formula & symmetry & case & method & remark & result \\
\hline
AgGeSeF & P4/nmm, No. 129 & - & optB88-vdW & - & mh* (harmonic average over directions) 0.446 m0 \\
ordered Co3Si0.5Ge1.5 & Cm, No. 8 & uniaxial [001] strain of -1.2% & r2SCAN & doubtful: the average over energy may be far from the value at the Fermi level itself, and can even change the other way & DOS within ~0.2 eV of EF 0.385 states/eV per atom \\
TlPbI3 & Cmcm, No. 63 & +1.2% (001) biaxial strain & PET-MAD-S 1.6 (machine-learned potential) & - & strain-induced change in total energy 0.990 meV atom⁻¹; average in-plane stress (σxx + σyy)/2 (tensile > 0) 0.318 GPa \\
CaC4O4 & I41/amd, No. 141 & uniaxial [100] strain of -0.8% & HSE06 & - & atomic volume 14 Å3/atom \\